Computed values

## gas-phase reaction In(dmamp) → In + dmamp, dmamp: 1-dimethylamino-2-methyl-2-propoxo
a collision-limit estimate on CCSD(T)//PBE0-D3(BJ) results
remark: not checked against measurements; spin-orbit coupling is treated only roughly; the program warned about an electronic state
log10 of an upper bound on the high-pressure rate constant in s⁻¹ (200 °C): -25.3
log10 of an upper bound on the high-pressure rate constant in s⁻¹ (300 °C): -17.9
log10 of an upper bound on the high-pressure rate constant in s⁻¹ (400 °C): -12.7

## the gas-phase reaction Sb(OEt)3 → Sb(OEt)2 + OEt
a collision-limit estimate on ωB97M-V//PBE0-D3(BJ) results
remark: not checked against measurements
log10 of an upper bound on the high-pressure rate constant in s⁻¹ (200 °C): -15.0
log10 of an upper bound on the high-pressure rate constant in s⁻¹ (300 °C): -8.9
log10 of an upper bound on the high-pressure rate constant in s⁻¹ (400 °C): -4.6

## gas-phase reaction Cr(CO)5(PEt3) → Cr(CO)4(PEt3) + CO
a collision-limit estimate on CCSD(T)//PBE0-D3(BJ) results
remark: not checked against measurements; the program warned about an electronic state
log10 of an upper bound on the high-pressure rate constant in s⁻¹ (200 °C): -1.2
log10 of an upper bound on the high-pressure rate constant in s⁻¹ (300 °C): 2.3
log10 of an upper bound on the high-pressure rate constant in s⁻¹ (400 °C): 4.7

## gas-phase reaction Mo(CO)5(SMe2) → Mo(CO)4(SMe2) + CO
a collision-limit estimate on r2SCAN-D4//PBE0-D3(BJ) results
remark: not checked against measurements
log10 of an upper bound on the high-pressure rate constant in s⁻¹ (200 °C): 0.3
log10 of an upper bound on the high-pressure rate constant in s⁻¹ (300 °C): 3.4
log10 of an upper bound on the high-pressure rate constant in s⁻¹ (400 °C): 5.5

## the gas-phase reaction [MoBr4]2 → 2 MoBr4
a collision-limit estimate on ωB97M(2)//PBE0-D3(BJ) results
remark: not checked against measurements; a ground state's spin is unsure
log10 of an upper bound on the high-pressure rate constant in s⁻¹ (200 °C): 12.0

## gas-phase reaction P(OMe)3 → P(OMe)2 + OMe
a collision-limit estimate on ωB97M-V//PBE0-D3(BJ) results
remark: not checked against measurements
log10 of an upper bound on the high-pressure rate constant in s⁻¹ (200 °C): -23.2
log10 of an upper bound on the high-pressure rate constant in s⁻¹ (300 °C): -15.8
log10 of an upper bound on the high-pressure rate constant in s⁻¹ (400 °C): -10.6

## the gas-phase reaction Sb(OtBu)3 → Sb(OtBu)2 + OtBu
a collision-limit estimate on r2SCAN-D4//PBE0-D3(BJ) results
remark: not checked against measurements
log10 of an upper bound on the high-pressure rate constant in s⁻¹ (200 °C): -12.9
log10 of an upper bound on the high-pressure rate constant in s⁻¹ (300 °C): -7.0
log10 of an upper bound on the high-pressure rate constant in s⁻¹ (400 °C): -2.9

## the gas-phase reaction Sn(Me-amd)2 → Sn(Me-amd) + Me-amd, Me-amd: N,N'-dimethylacetamidinato
a collision-limit estimate on ωB97M(2)//PBE0-D3(BJ) results
remark: not checked against measurements
log10 of an upper bound on the high-pressure rate constant in s⁻¹ (200 °C): -14.3
log10 of an upper bound on the high-pressure rate constant in s⁻¹ (300 °C): -8.3
log10 of an upper bound on the high-pressure rate constant in s⁻¹ (400 °C): -4.1